the magnesium lutetium nickel phosphide MgLuNi$_2$P$_2$ [P$\bar{3}$m1] was studied in DFT-HSE06, where its density of states N(E) averaged over approximately E$_F$ ± 0.2 eV equals 0.214 states/eV per atom. Within DFT-r2SCAN, the cesium sodium gold bromide CsNa$_2$Au$_3$Br$_6$ [C2/m] is found to have a mean electronic dielectric constant ε$_∞$ of 2.813 and an orientationally averaged refractive index in the long-wavelength limit of 1.677. Within DFT-r2SCAN, the magnesium lead tin telluride MgPb$_2$Sn$_2$Te$_5$ [Imm2] is found to have a hole eff. mass (directional harmonic avg.) of 0.170 m0. Within DFT-r2SCAN, γ′-Co$_3$Ti (remark: doubtful) is found to have a computed bandgap of 0.00 eV. Be$_4$S$_3$O [P$\bar{4}$3m] (at the lattice parameters of Be$_4$Se$_3$O) was studied in N12-SX, where its computed E$_g$^dir equals 3.807 eV. Within EAM (force field), the Pt-Cu compound Pt$_8$Cu [I4/mmm] is found to have a bulk modulus B of 280 GPa. the lanthanum yttrium selenide LaY$_3$Se$_6$ [Fdd2] was studied in PET-OMAD-S (machine-learned potential), where its transverse elastic wave velocity in the polycrystal equals 1.917 km s⁻¹ and its Debye temperature Θ$_D$ from the average sound velocity equals 206.5 K. the Sr-Ca-La-Ni compound SrCa$_2$LaNi [P4/mmm] (ε$_{biax}$ = -2.25% in the (100) plane, all other strains zero) was studied in DFT-HSE06 (remark: without LO-TO splitting), where its highest Γ-point phonon frequency equals 201 cm⁻¹. CdI2-type hafnium disulfide (P = 4.5 GPa) was studied in r²SCAN+D3(BJ), where its dilatation ΔV/V equals -8.966 %. Mg3Y6Cu2Ni [Cmmm] (+0.5% biaxial strain in the (010) plane) was studied in DFT-r2SCAN, where its density of states N(E) averaged over approximately E$_F$ ± 0.4 eV equals 0.703 states/eV per atom, its total energy per atom referenced to zero strain equals 0.238 meV atom⁻¹ and its mean in-plane stress (negative in compression) equals 0.387 GPa. the Ca-Cu-Sn compound CaCu$_2$Sn [R$\bar{3}$m] was studied in DFT-r2SCAN, where its formation energy equals -0.26 eV per atom. Within DFT-HSE06, hexagonal zinc metatitanate is found to have a computed bandgap of 4.77 eV. Experiment gives ZnTiO3 (R-3) a band gap of 3.06 eV.